formula  case  functional  remark  result
amorphous SiO<sub>2</sub> with a surface OH density of 4.1 nm⁻²  band of the rock of CH2 bonded to C and Si (mixed with the rock of CH2 bonded to two C; one mode per cell) at the reacting site after the step O-H* + O-Si(nPr)Cl2* → (O)2Si(nPr)Cl* + HCl (earlier: Si(nPr)Cl3 binds at O-H and loses Cl as HCl), simulation cell of 1.5 nm²  rev-vdW-DF2  such values missed their lab check in r2SCAN+rVV10; one small patch, and a learned potential made the glass; the product may have lower forms; less sure, as it couples to atoms that were held  wave number (harmonic) 658 cm⁻¹
amorphous InGaZnO<sub>4</sub> with a surface OH density of 6.9 nm⁻²  band of the twist of SiH2 bonded to N and O (mixed with the C-C stretch of CH3 bonded to C; one mode per cell) at the reacting site before the step O-H* + O-SiH2(NHtBu)* → (O)2SiH2* + tBuNH2 (earlier: SiH2(NHtBu)2 binds at O-H and loses NHtBu as tBuNH2), simulation cell of 1.2 nm²  PBEsol  such values missed their lab check in r2SCAN+rVV10; one small patch, and a learned potential made the glass  wave number (harmonic) 781 cm⁻¹
hydroxylated monoclinic HfO2(001), with 7.6 bridging OH per nm²  band of the antisymmetric Hf-O stretch of O bonded to three Hf (mixed with the bend of OH bonded to three Hf; antisymmetric Hf-O stretch of OH bonded to two Hf; the 2nd highest in wavenumber of 3 such; one mode per cell) at the reacting site after the step O-H* + HfCl4 → O-HfCl3* + HCl, 1.1 nm² cell  PBEsol  such values missed their lab check in r2SCAN+rVV10; the product may have lower forms; less sure, as it couples to atoms that were held  wave number (harmonic) 575 cm⁻¹
β-Si3N4(0001) with 6.0 NH2 and 6.0 NH per nm²  band of the skeletal bend at CH bonded to two C (mixed with the C-C stretch of CH bonded to two C; the highest in wavenumber of 3 such; 2 modes per cell) at the reacting site after the step N-H* + SiPh(OMe)3 → N-SiPh(OMe)2* + MeOH, 1.5 nm² cell  PBEsol  such values missed their lab check in r2SCAN+rVV10; the product may have lower forms  intensity-weighted ⟨ν̃_harm⟩ 1012 cm⁻¹
Si(001)-2×1 with all other surface sites capped by H  band of the umbrella of GeH3 bonded to Si (mixed with the umbrella of GeH3 bonded to Ge; one mode per cell) at the reacting site after the step Ge2H6(g) → GeH3* + GeH3* (at the two atoms of one dimer (bare Si and bare Ge)), simulation cell of 2.4 nm²  rev-vdW-DF2  the product may have lower forms  wave number (harmonic) 753 cm⁻¹